Al3Ni in Pnma, Al-rich by 0.2 at.% by RPBE + transition-state theory with r2SCAN vibrations (remark: the same calculation in r2SCAN missed its lab check on diffusion in compounds; leaves out a mechanism that could be faster; a lower path may exist) => diffusion activation energy Q of Ni along [100] for net transport, not tracer diffusion, at 300 °C 2.37 eV, log₁₀(D_a / cm² s⁻¹) for net Ni transport at 100 °C (non-tracer) -33.9, log₁₀(D_a / cm² s⁻¹) for net Ni transport at 300 °C (non-tracer) -22.8, log₁₀(D_a / cm² s⁻¹) for net Ni transport at 400 °C (non-tracer) -19.7
Ni3Si in Pm-3m, stoichiometric crystal by r2SCAN + transition-state theory with r2SCAN vibrations (remark: this method missed its lab check on diffusion in compounds; uses lower magnetic states in which it wasn't relaxed) => local Arrhenius slope at 300 °C, as an activation energy, of the net-transport (not tracer) diffusivity of Ni 2.58 eV, base-10 logarithm of the net-transport diffusion coefficient of nickel, as distinct from its tracer value, in cm²/s at 100 °C -35.4, base-10 logarithm of the net-transport diffusion coefficient of nickel, as distinct from its tracer value, in cm²/s at 300 °C -23.2, base-10 logarithm of the net-transport diffusion coefficient of nickel, as distinct from its tracer value, in cm²/s at 400 °C -19.9, diffusion prefactor D_0 for net transport of nickel, not tracer 0.3 cm²/s, ΔV* for Ni diffusion (net transport, not tracer) 0.90 atomic volumes
Ni2Si in Pnma, no deviation from stoichiometry by PBEsol + transition-state theory with r2SCAN vibrations (remark: the same calculation in r2SCAN missed its lab check on diffusion in compounds; a lower path may exist) => diffusion activation energy Q of Ni along [100] for net transport, not tracer diffusion, at 300 °C 2.30 eV, log₁₀(D_a / cm² s⁻¹) for net Ni transport at 100 °C (non-tracer) -32.9, log₁₀(D_a / cm² s⁻¹) for net Ni transport at 300 °C (non-tracer) -22.1, log₁₀(D_a / cm² s⁻¹) for net Ni transport at 400 °C (non-tracer) -19.1